{"formula": "trigonal ScTi10As12(11-21) surface", "sg": "P31m", "xc": "r2SCAN", "surface energy per unit area [J m-2]": 1.14}
{"formula": "phosphorus-doped ZnTe with a dopant concentration of 10^20.2 cm⁻³, annealed at 500 °C after growth at 825 °C, an anion share of 0.3 and a hydrogen partial pressure of 10^−1 bar", "xc": "VASP (PBEsol with hybrid band edges)", "log10 p (cm^-3)": 20.07, "log₁₀ solid solubility (cm⁻³)": 18.91, "μ − μ_sat [eV]": 0.551}
{"formula": "MoC–HfO2–SiO2 trilayer (HfO2 thickness 1.8 nm, SiO2 thickness 0.4 nm, cap-plane Al count 2, O-plane N count 2)", "xc": "drift-diffusion with the PBEsol barrier (HSE06 oxide band edges)", "threshold voltage Vth [V]": 0.407, "channel charge density [10¹²/cm²]": 5.82}
{"formula": "monoclinic Pb4CdO4I2(001) surface", "sg": "C2/m", "xc": "r2SCAN+rVV10", "surface energy per unit area [J m-2]": 0.25}
{"formula": "Li2TiN2", "sg": "P-3m1", "xc": "r2SCAN", "calculated band gap Eg [eV]": 1.18}
{"formula": "(CH3)(SiH3)PH at a Si–Ge heterodimer on +2%-strained Si(100)", "xc": "PySCF (PBE-D3)", "binding energy of the undissociated molecule [eV]": 1.51, "H-shift barrier [eV]": 0.493, "adsorption energy E_ads of the dissociated molecule (positive if exothermic) [eV]": 2.35, "energy gain from molecular to dissociative adsorption [eV]": 0.841}
{"formula": "monoclinic AcCuS2", "sg": "P21/c", "case": "H interstitial (H_i)", "xc": "r2SCAN, against HSE06's band edges", "donor ionisation energy (EC − ED) [eV]": 1.34, "interstitial hydrogen acceptor energy EA − EV [eV]": 0.90, "depth of the deepest CTL from the closest band edge [eV]": 0.90}
{"formula": "cubic NiHg", "sg": "Pm-3m", "experimental value": "NiHg (AuCu (L1_0) type, P4/mmm): density 15.4 g/cm³ (X-ray density, X-ray diffraction)", "xc": "r2SCAN", "density ρ [g cm⁻³]": 14.31, "signed distance to the hull of all other phases (positive above) [meV per atom]": 234, "cohesion energy [eV/atom]": 2.33, "density of states at the Fermi level [per eV per atom]": 0.58}